formula & system & theory & remark & Bader charge on the attacked Ta atom [e] & net atomic charge of the leaving O from Bader analysis [e] & net atomic charge of the molecule's Br from Bader analysis [e] & QTAIM charge of the transferred H atom [e] \\
\hline
a-Ta2O5 & reaction Ta-O + HBr → Ta-Br + H-O of one molecule with one Ta-O bond, product structure, from one representative bond of length 1.9 Å between the attacked Ta (bound to 6 O) and the departing O (bound to 3 Ta, at 125° and 140° to the bond) & r2SCAN+rVV10 & a learned potential made the glass; other bonds change too; the molecule splits at another bond first; the attacked bond doesn't fully break & 2.90 & -1.29 & -0.49 & 0.67 \\